Computed values

Formula  Symmetry  Functional  Result
K₃BiF₆  P2₁/c  r²SCAN  ΔHf -2.84 eV per atom
CdCN₃H₆I₃  Cc  r2SCAN+rVV10  effective mass of holes at 3° to the c-axis 1.2 m_e; effective mass of holes at 3° to the bc-plane normal 4.0 m_e; effective hole mass parallel to b 14 m_e